Calculated properties

formula; space group; system; method; calculated band gap [eV]; measured
2H-MoTe2; -; +1% uniaxial strain parallel to [11-20]; HSE06@PBE; 1.10; unstrained MoTe2 (2H, P63/mmc): band gap 1.0 eV (indirect, bulk)
InGa4YN6; P3m1; -1.5% biaxial strain in the (0001) plane; PBEsol0; 2.52; -
triclinic CsSrCl3; P1; applied [100]–[010] shear of +2.25%; HSE06@PBE; 6.27; -
tetragonal BaNi2AsSb; I4mm; +3% uniaxial strain parallel to [001]; DFT (PBEsol); 0.00; -